Computed values

Compound, Space group, Case, Theory, Remark, Result
Sr2FeO3Cl, P4/nmm, +1.5% [110] uniaxial strain, PET-OMat-S (machine-learned potential), -, E_strain 1.724 meV/atom; uniaxial stress (tension positive) 2.221 GPa
Si5C3, Cm, -2.4% isotropic strain within the (001) plane, PET-OMat-S (machine-learned potential), -, E_strain 13.47 meV/atom; mean biaxial stress (tension positive) -6.999 GPa
TaTiN2, P-6, +1.5% isotropic strain within the (0001) plane, MACE-MPA-0 (machine-learned potential), -, E_strain 7.650 meV/atom; mean biaxial stress (tension positive) 7.369 GPa
Al2O3, R-3, "-4.5% biaxial strain parallel to (0001), zero out-of-plane strain", GGA-PBE, -, E_strain 74.08 meV/atom; mean biaxial stress (tension positive) -30.97 GPa
AuAg2In3, Amm2, -2% uniaxial strain along [100], SevenNet-0 (machine-learned potential), doubtful: it relaxed to a cell whose proportions differ from the given one's by over 8%, E_strain 1.147 meV/atom; uniaxial stress (tension positive) -0.824 GPa
TiNbCo4Al2, P-4m2, -0.5% isotropic strain within the (001) plane, PET-OMat-S (machine-learned potential), -, E_strain 0.589 meV/atom; mean biaxial stress (tension positive) -1.463 GPa
HfSnC2, Cm, +4.5% shear strain between [010] and [001], GGA-PBE, -, E_strain 7.058 meV/atom; shear component of the stress tensor 3.092 GPa
CoMoS2Se2, -, "sheet, +3% uniaxial strain in its plane, at right angles to a shortest lattice vector", MACE-MPA-0 (machine-learned potential), -, E_strain 8.131 meV/atom; uniaxial stress as force per unit width (positive for tension) 2.748 N/m
cotunnite HfO2, Pnma, -2.25% biaxial strain in the (100) plane, PET-MAD-S 1.6 (machine-learned potential), -, E_strain 14.72 meV/atom; mean biaxial stress (tension positive) -11.32 GPa
t-ZrO2, -, +1.2% isotropic strain within the (001) plane, rigid-ion Morse (force field), doubtful, E_strain 7.216 meV/atom; mean biaxial stress (tension positive) 8.563 GPa
FePtAs, P-62m, -1.2% biaxial strain in the (0001) plane, PET-OMat-S (machine-learned potential), -, E_strain 2.685 meV/atom; mean biaxial stress (tension positive) -2.449 GPa
TaNbC2, R-3m, +2% uniaxial strain along [11-20], PET-OMat-S (machine-learned potential), -, E_strain 5.322 meV/atom; uniaxial stress (tension positive) 7.519 GPa
Zn2In2S5, -, "freestanding sheet, in-plane strain: +2%, biaxial", GGA-PBE, -, E_strain 4.727 meV/atom; mean in-plane stress (σxx + σyy)/2 (negative in compression) 2.878 N/m
MnTe, P63/mmc, +2.4% isotropic strain within the (0001) plane, PET-OMat-S (machine-learned potential), doubtful: it relaxed to a cell whose proportions differ from the given one's by over 8%, E_strain 7.757 meV/atom; mean biaxial stress (tension positive) 1.999 GPa
TaSiC2, P3m1, applied [11-20]–[1-100] shear of +2.25%, PET-OMAD-S (machine-learned potential), -, E_strain 2.459 meV/atom; shear component of the stress tensor 2.845 GPa
GaAlP2, P-4m2, "under uniaxial strain of +3% in the [100] direction, other dimensions fixed", GGA-PBEsol, -, E_strain 8.316 meV/atom; uniaxial stress (tension positive) 4.446 GPa
RuNiGa2, P4/mmm, applied [100]–[001] shear of +3%, PET-OMat-S (machine-learned potential), -, E_strain 2.576 meV/atom; shear component of the stress tensor 2.072 GPa
PtAgCuAl, Pmmm, -1.6% [010] uniaxial strain, EAM (force field), doubtful: it relaxed to a cell whose proportions differ from the given one's by over 8%, E_strain 1.110 meV/atom; uniaxial stress (tension positive) -1.496 GPa
BiSbTe3, R3m, +0.75% [1-100] uniaxial strain, PBE+D4, -, E_strain 0.301 meV/atom; uniaxial stress (tension positive) 0.391 GPa
Pt4GeSi3, Pmc21, +2% [010] uniaxial strain, PET-OMAD-S (machine-learned potential), -, E_strain 3.064 meV/atom; uniaxial stress (tension positive) 3.265 GPa
cubic perovskite BaZrO3, -, -1% isotropic strain within the (111) plane, GGA-PBE, -, E_strain 2.975 meV/atom; mean biaxial stress (tension positive) -2.940 GPa
VWO5, Pmm2, +4.5% isotropic strain within the (001) plane, PET-OMat-S (machine-learned potential), -, E_strain 59.75 meV/atom; mean biaxial stress (tension positive) 14.29 GPa
tetragonal GeO2, -, +2% isotropic strain within the (100) plane, rigid-ion Morse (force field), -, E_strain 12.00 meV/atom; mean biaxial stress (tension positive) 9.987 GPa
Ge2Ga2Te5, P-3m1, +1.2% biaxial strain in the (0001) plane, rVV10, doubtful, E_strain 1.894 meV/atom
rhombohedral BaTiO3, R3m, "+2.4% biaxial strain parallel to (0001), zero out-of-plane strain", PET-OMat-S+D3(BJ) (machine-learned potential), -, E_strain 13.33 meV/atom; mean biaxial stress (tension positive) 6.301 GPa
Rb4ZrSe4, P-43m, -1% isotropic strain within the (110) plane, GGA-PBEsol, -, E_strain 0.673 meV/atom; mean biaxial stress (tension positive) -0.276 GPa
Zr6Al2CO, C2/m, "+2.4% biaxial strain parallel to (001), zero out-of-plane strain", SevenNet-0 (machine-learned potential), -, E_strain 17.08 meV/atom; mean biaxial stress (tension positive) 6.014 GPa
Ru2PtAgAl, I4mm, +4.5% [110] uniaxial strain, MS2, doubtful, E_strain 16.32 meV/atom
Ge5SiN8, Pm, +2% isotropic strain within the (100) plane, PET-OMAD-S (machine-learned potential), -, E_strain 10.16 meV/atom; mean biaxial stress (tension positive) 6.628 GPa
Pt3Ni5Si4, P3m1, +2.25% isotropic strain within the (10-10) plane, PET-OMat-S (machine-learned potential), -, E_strain 7.669 meV/atom; mean biaxial stress (tension positive) 4.207 GPa
SnGe3, P-6m2, -2% isotropic strain within the (0001) plane, r2SCAN meta-GGA, -, E_strain 10.44 meV/atom; mean biaxial stress (tension positive) -3.191 GPa
CsW3Cl9, P-3, +1.6% isotropic strain within the (0001) plane, r2SCAN meta-GGA, -, E_strain 0.454 meV/atom; mean biaxial stress (tension positive) 0.304 GPa